Ge<sub>3</sub>C (space group #160) was studied in PBE, where its formation enthalpy equals 0.56 eV atom⁻¹.
InGaSe<sub>3</sub> (space group #161) was studied in LAK (remark: doubtful: it includes the strain energy of another functional's geometry), where its formation enthalpy equals -0.52 eV atom⁻¹.